Within BEEF-vdW, Gd3Pd3CdSn2 in Amm2 (remark: doubtful: it includes the strain energy of another functional's geometry) is found to have an alloy formation enthalpy from the P-62m parent compounds GdPdSn and GdPdCd of 9.895 meV/atom.